DFT results

Li2EuSiO4 [No. 152] | DFT-r2SCAN | vibrational free energy (50 K): 79 meV/atom | vibrational free energy (100 K): 78 meV/atom | vibrational free energy (200 K): 70 meV/atom | vibrational free energy (298 K): 56 meV/atom | vibrational free energy (600 K): -20 meV/atom | vibrational free energy (1000 K): -175 meV/atom
HoAgTe2 [No. 113] | r2SCAN+rVV10 | vibrational free energy (50 K): 16 meV/atom | vibrational free energy (100 K): 7 meV/atom | vibrational free energy (200 K): -25 meV/atom | vibrational free energy (298 K): -69 meV/atom | vibrational free energy (600 K): -249 meV/atom | vibrational free energy (1000 K): -548 meV/atom
MgNiGe [Pnma] | DFT-r2SCAN | vibrational free energy (50 K): 34 meV/atom | vibrational free energy (100 K): 32 meV/atom | vibrational free energy (200 K): 15 meV/atom | vibrational free energy (298 K): -11 meV/atom | vibrational free energy (600 K): -135 meV/atom | vibrational free energy (1000 K): -359 meV/atom
AgScTe2 [No. 113] | r2SCAN+rVV10 | vibrational free energy (50 K): 20 meV/atom | vibrational free energy (100 K): 13 meV/atom | vibrational free energy (200 K): -15 meV/atom | vibrational free energy (298 K): -55 meV/atom | vibrational free energy (600 K): -221 meV/atom | vibrational free energy (1000 K): -501 meV/atom
Ta4BTe8 [No. 55] | r2SCAN+rVV10 | vibrational free energy (50 K): 30 meV/atom | vibrational free energy (100 K): 24 meV/atom | vibrational free energy (200 K): 1 meV/atom | vibrational free energy (298 K): -33 meV/atom | vibrational free energy (600 K): -179 meV/atom | vibrational free energy (1000 K): -433 meV/atom
SbS2 [No. 12] | r2SCAN+rVV10 | vibrational free energy (50 K): 34 meV/atom | vibrational free energy (100 K): 29 meV/atom | vibrational free energy (200 K): 9 meV/atom | vibrational free energy (298 K): -22 meV/atom | vibrational free energy (600 K): -158 meV/atom | vibrational free energy (1000 K): -397 meV/atom
Zr4Fe4Si7 [No. 139] | DFT-r2SCAN | vibrational free energy (50 K): 47 meV/atom | vibrational free energy (100 K): 46 meV/atom | vibrational free energy (200 K): 35 meV/atom | vibrational free energy (298 K): 15 meV/atom | vibrational free energy (600 K): -85 meV/atom | vibrational free energy (1000 K): -277 meV/atom
Sb10Se3 [R-3m] | r2SCAN+rVV10 | vibrational free energy (50 K): 17 meV/atom | vibrational free energy (100 K): 10 meV/atom | vibrational free energy (200 K): -20 meV/atom | vibrational free energy (298 K): -62 meV/atom | vibrational free energy (600 K): -235 meV/atom | vibrational free energy (1000 K): -524 meV/atom
Ba2SnSe2S2 [No. 11] | r2SCAN+rVV10 | vibrational free energy (50 K): 24 meV/atom | vibrational free energy (100 K): 18 meV/atom | vibrational free energy (200 K): -9 meV/atom | vibrational free energy (298 K): -46 meV/atom | vibrational free energy (600 K): -205 meV/atom | vibrational free energy (1000 K): -474 meV/atom
RuIn3 [No. 136] | DFT-r2SCAN | vibrational free energy (50 K): 24 meV/atom | vibrational free energy (100 K): 18 meV/atom | vibrational free energy (200 K): -6 meV/atom | vibrational free energy (298 K): -42 meV/atom | vibrational free energy (600 K): -195 meV/atom | vibrational free energy (1000 K): -457 meV/atom
olivine-type Ca2SiS4 | DFT-r2SCAN | vibrational free energy (50 K): 45 meV/atom | vibrational free energy (100 K): 42 meV/atom | vibrational free energy (200 K): 28 meV/atom | vibrational free energy (298 K): 5 meV/atom | vibrational free energy (600 K): -107 meV/atom | vibrational free energy (1000 K): -314 meV/atom
LaO(NO3) [No. 54] | r2SCAN+rVV10 | vibrational free energy (50 K): 89 meV/atom | vibrational free energy (100 K): 86 meV/atom | vibrational free energy (200 K): 75 meV/atom | vibrational free energy (298 K): 57 meV/atom | vibrational free energy (600 K): -31 meV/atom | vibrational free energy (1000 K): -198 meV/atom
V3B4 [No. 71] | DFT-r2SCAN | vibrational free energy (50 K): 94 meV/atom | vibrational free energy (100 K): 94 meV/atom | vibrational free energy (200 K): 91 meV/atom | vibrational free energy (298 K): 82 meV/atom | vibrational free energy (600 K): 26 meV/atom | vibrational free energy (1000 K): -100 meV/atom
Ba4O3F2 [No. 12] | DFT-r2SCAN | vibrational free energy (50 K): 31 meV/atom | vibrational free energy (100 K): 27 meV/atom | vibrational free energy (200 K): 6 meV/atom | vibrational free energy (298 K): -25 meV/atom | vibrational free energy (600 K): -162 meV/atom | vibrational free energy (1000 K): -404 meV/atom
SrSi7N10 [Pc] | DFT-r2SCAN | vibrational free energy (50 K): 108 meV/atom | vibrational free energy (100 K): 107 meV/atom | vibrational free energy (200 K): 102 meV/atom | vibrational free energy (298 K): 92 meV/atom | vibrational free energy (600 K): 35 meV/atom | vibrational free energy (1000 K): -90 meV/atom
Li2CaSiO4 [I-42m] | DFT-r2SCAN | vibrational free energy (50 K): 83 meV/atom | vibrational free energy (100 K): 82 meV/atom | vibrational free energy (200 K): 77 meV/atom | vibrational free energy (298 K): 65 meV/atom | vibrational free energy (600 K): -5 meV/atom | vibrational free energy (1000 K): -150 meV/atom
YNb3S6 [No. 193] | DFT-r2SCAN | vibrational free energy (50 K): 48 meV/atom | vibrational free energy (100 K): 46 meV/atom | vibrational free energy (200 K): 35 meV/atom | vibrational free energy (298 K): 15 meV/atom | vibrational free energy (600 K): -86 meV/atom | vibrational free energy (1000 K): -278 meV/atom
AgGeSbO5 [No. 15] | DFT-r2SCAN | vibrational free energy (50 K): 68 meV/atom | vibrational free energy (100 K): 65 meV/atom | vibrational free energy (200 K): 54 meV/atom | vibrational free energy (298 K): 36 meV/atom | vibrational free energy (600 K): -57 meV/atom | vibrational free energy (1000 K): -234 meV/atom
olivine MgNiSiO4 | r2SCAN+U | vibrational free energy (50 K): 84 meV/atom | vibrational free energy (100 K): 83 meV/atom | vibrational free energy (200 K): 78 meV/atom | vibrational free energy (298 K): 66 meV/atom | vibrational free energy (600 K): -3 meV/atom | vibrational free energy (1000 K): -147 meV/atom
FeC2O4·2H2O [C2/c] | r2SCAN+U+rVV10 | vibrational free energy (50 K): 169 meV/atom | vibrational free energy (100 K): 167 meV/atom | vibrational free energy (200 K): 161 meV/atom | vibrational free energy (298 K): 149 meV/atom | vibrational free energy (600 K): 89 meV/atom | vibrational free energy (1000 K): -35 meV/atom
Ca2Si9B36C [Cm] | DFT-r2SCAN | vibrational free energy (50 K): 112 meV/atom | vibrational free energy (100 K): 111 meV/atom | vibrational free energy (200 K): 109 meV/atom | vibrational free energy (298 K): 102 meV/atom | vibrational free energy (600 K): 55 meV/atom | vibrational free energy (1000 K): -56 meV/atom
BiCu3O2(SeO3)2I [Pmmn] | r2SCAN+rVV10 | vibrational free energy (50 K): 58 meV/atom | vibrational free energy (100 K): 55 meV/atom | vibrational free energy (200 K): 41 meV/atom | vibrational free energy (298 K): 19 meV/atom | vibrational free energy (600 K): -86 meV/atom | vibrational free energy (1000 K): -282 meV/atom
BaB12H12 [P31c] | DFT-r2SCAN | vibrational free energy (50 K): 188 meV/atom | vibrational free energy (100 K): 188 meV/atom | vibrational free energy (200 K): 184 meV/atom | vibrational free energy (298 K): 178 meV/atom | vibrational free energy (600 K): 140 meV/atom | vibrational free energy (1000 K): 52 meV/atom
Hg2OCl [C2/c] | DFT-r2SCAN | vibrational free energy (50 K): 31 meV/atom | vibrational free energy (100 K): 24 meV/atom | vibrational free energy (200 K): -1 meV/atom | vibrational free energy (298 K): -37 meV/atom | vibrational free energy (600 K): -189 meV/atom | vibrational free energy (1000 K): -450 meV/atom
Ba4Ga2O7 [No. 14] | DFT-r2SCAN | vibrational free energy (50 K): 47 meV/atom | vibrational free energy (100 K): 43 meV/atom | vibrational free energy (200 K): 27 meV/atom | vibrational free energy (298 K): 1 meV/atom | vibrational free energy (600 K): -118 meV/atom | vibrational free energy (1000 K): -333 meV/atom
KSrBiCl6 [No. 163] | r2SCAN+rVV10 | vibrational free energy (50 K): 21 meV/atom | vibrational free energy (100 K): 14 meV/atom | vibrational free energy (200 K): -14 meV/atom | vibrational free energy (298 K): -54 meV/atom | vibrational free energy (600 K): -219 meV/atom | vibrational free energy (1000 K): -498 meV/atom
Al(OH)2Cl·2H2O [C2/c] | r2SCAN+rVV10 | vibrational free energy (50 K): 191 meV/atom | vibrational free energy (100 K): 190 meV/atom | vibrational free energy (200 K): 183 meV/atom | vibrational free energy (298 K): 172 meV/atom | vibrational free energy (600 K): 113 meV/atom | vibrational free energy (1000 K): -9 meV/atom
RuBe2 [No. 194] | DFT-r2SCAN | vibrational free energy (50 K): 75 meV/atom | vibrational free energy (100 K): 74 meV/atom | vibrational free energy (200 K): 67 meV/atom | vibrational free energy (298 K): 53 meV/atom | vibrational free energy (600 K): -22 meV/atom | vibrational free energy (1000 K): -176 meV/atom
Y3BiO7 [No. 63] | DFT-r2SCAN | vibrational free energy (50 K): 59 meV/atom | vibrational free energy (100 K): 57 meV/atom | vibrational free energy (200 K): 47 meV/atom | vibrational free energy (298 K): 29 meV/atom | vibrational free energy (600 K): -65 meV/atom | vibrational free energy (1000 K): -246 meV/atom
ordered Mg0.25Cd0.75Te [No. 121] | r2SCAN+rVV10 | vibrational free energy (50 K): 20 meV/atom | vibrational free energy (100 K): 12 meV/atom | vibrational free energy (200 K): -18 meV/atom | vibrational free energy (298 K): -60 meV/atom | vibrational free energy (600 K): -231 meV/atom | vibrational free energy (1000 K): -517 meV/atom
KNdSiS4 [P21] | r2SCAN+rVV10 | vibrational free energy (50 K): 41 meV/atom | vibrational free energy (100 K): 37 meV/atom | vibrational free energy (200 K): 20 meV/atom | vibrational free energy (298 K): -7 meV/atom | vibrational free energy (600 K): -130 meV/atom | vibrational free energy (1000 K): -352 meV/atom
hexagonal LiAl2(OH)6Cl | r2SCAN+rVV10 | vibrational free energy (50 K): 166 meV/atom | vibrational free energy (100 K): 165 meV/atom | vibrational free energy (200 K): 160 meV/atom | vibrational free energy (298 K): 150 meV/atom | vibrational free energy (600 K): 94 meV/atom | vibrational free energy (1000 K): -26 meV/atom